DFT results

With HSE06 hybrid DFT, we obtain for Ir2RuW [P4/mmm] a N(E) within ~0.2 eV of EF of 0.317 states/eV per atom and a Fermi velocity averaged over the Fermi surface of 6.973 10⁵ m/s.

Calculations on ScIn2BN4 [C2/m] with PET-OMat-S (machine-learned potential) yield a wavenumber of the lowest-lying optical phonon at the Brillouin zone centre (negative if imaginary) of -630.7 cm^-1.